Computed values

Q: What does r²SCAN on HSE06 geometries give for a C–C defect pair ($\mathrm{C_{N}}$–$\mathrm{C_{B}}$) in c-boron nitride (charge +1, spin 1/2, about Cs symmetry, nucleus: B with 3 N at 1.55 to 1.59 Å and 1 C at 1.60 Å, 1.6 Å from the atom with the most spin, mean of 2 alike)?
A: The C$_{Q}$(¹¹B) is -1.06 MHz and the spin density integrated over the atom's Voronoi cell is 0.008 electrons.